First-principles data

Q: What does r2SCAN give for Ti3Ir2Ga3 in #189?
A: The ε2^inter(0.5 eV) is 64, the ε2^inter(0.75 eV) is 65, the ε2^inter(1 eV) is 61, the ε2^inter(1.25 eV) is 43, the ε2^inter(1.5 eV) is 33 and the ε2^inter(2 eV) is 30.

Task: estimate the r2SCAN result for Mg4PtZn2 in R-3m.
Answer: ε2^inter(0.5 eV) 51, ε2^inter(0.75 eV) 44, ε2^inter(1 eV) 38, ε2^inter(1.25 eV) 41, ε2^inter(1.5 eV) 35 and ε2^inter(2 eV) 23